r2SCAN meta-GGA predicts that lutetium cobalt silicide (LuCoSi) (space group P4/nmm, tetragonal) has a density of 8.96 g/cm³ and a states at Fermi level of 0.49 per eV per atom.
DFT (PBE) predicts that Ta2Ir (space group I4/mcm) has a net magnetic moment of 0.00 μB per atom.
r2SCAN meta-GGA gives ThRhPtSi (space group Cmcm) a density of 12.20 g/cm³, an energy above competing phases of -55 meV/atom, a cohesive energy of 6.70 eV/atom and a states at Fermi level of 0.67 per eV per atom.
r2SCAN meta-GGA gives Li3Sr3Ni4N4 (space group Immm) (remark: the magnetic order is undecided) a largest atomic moment of 0.26 μB, a magnetisation of 0.00 T, a size of the spin polarisation at Fermi level of 0.0 % and a lead of parallel spins over the best other order of -3 meV per magnetic atom.
r2SCAN+rVV10 predicts that Rb2MoCl4 (space group I4/mmm) has a volume of 31.1 Å³ per atom.
r2SCAN+rVV10 predicts that CsHgAsS4 (space group I-4, tetragonal) has a density of 4.36 g/cm³, an energy above competing phases of 62 meV/atom and a cohesive energy of 2.88 eV/atom.
r2SCAN+rVV10 gives Ba3FeTe2I4 (space group P42/m, tetragonal) a net magnetic moment of 0.00 μB per atom.
r2SCAN meta-GGA gives LuOF (lutetium oxyfluoride) (space group P4/nmm, tetragonal) a density of 9.21 g/cm³ and a cohesive energy of 6.79 eV/atom.